| Crystal | System | Functional | Remark | Result |
|---|---|---|---|---|
| Al(CH₃)₃ on Rh(211) with 7.5 preadsorbed CH₃ per nm² | 1.07 nm² surface supercell | RPBE//rev-vdW-DF2 | the same calculation in rev-vdW-DF2 missed its lab check on clean surfaces; an adsorbed state may be short-lived; it may split as it lands | ΔE_ads (negative for stable adsorption) 0.23 eV |
| HfCp(NMe2)3 adsorbed on bare CoSi2(111), ending in a Si-Co-Si trilayer | adsorbed without dissociation, 0.91/nm² | r²SCAN+rVV10 | not checked against measurements; partly dissociated, with a bond stretched by over 18% | binding energy to the surface (negative if bound) -2.66 eV |
| N₂O on MeCp-covered Ru(0001) (MeCp coverage 1.9 nm⁻²) | 1.59 nm² surface supercell | rev-vdW-DF2 | this method missed its lab check on clean surfaces | ΔE_ads (negative for stable adsorption) -1.40 eV |
| MoF6 adsorbed on amorphous HfO2 with 6.7 F per nm² | coverage 0.84 per nm², intact | r²SCAN+rVV10 | not checked against measurements; one small patch, and a learned potential made the glass; the surface is metastable, as it has a lower form; a bond of the surface opens | binding energy to the surface (negative if bound) -1.72 eV |
| N₂H₄ on Mo(110) with 7.1 preadsorbed CO per nm² | 1.12 nm² surface supercell | RPBE//rev-vdW-DF2 | the same calculation in rev-vdW-DF2 missed its lab check on clean surfaces | ΔE_ads (negative for stable adsorption) -1.11 eV; change in E_ads with respect to the pristine surface (positive = less strongly bound) -0.20 eV |
| H₂ adsorbed on Ir(211) with an O precoverage of 9.1 nm⁻² | 1.09 nm² surface supercell | optB88-vdW//rev-vdW-DF2 | the same calculation in rev-vdW-DF2 missed its lab check on clean surfaces; a pose with a barely broken bond is lower; an adsorbed state may be short-lived; the layer has a lower arrangement that the search missed; the search may have missed a lower arrangement of the layer | ΔE_ads (negative for stable adsorption) -0.12 eV |
| I adatom on Al-terminated θ-CuAl₂(001) with 21.9 Cu per nm² preadsorbed | 1.46 nm² surface supercell | RPBE//rev-vdW-DF2 | the same calculation in rev-vdW-DF2 missed its lab check on clean surfaces; the surface itself rearranges; the layer rearranges into a lower form than its reference; the layer is metastable | ΔE_ads (negative for stable adsorption) -1.69 eV; change in E_ads with respect to the pristine surface (positive = less strongly bound) 0.69 eV |
| Ta(NMe2)5 adsorbed on bare GaN(10-10) | adsorbed without dissociation, 0.55/nm² | r²SCAN+rVV10 | not checked against measurements; at best metastable, as a reacted form is lower in r2SCAN+rVV10 | binding energy to the surface (negative if bound) -2.49 eV |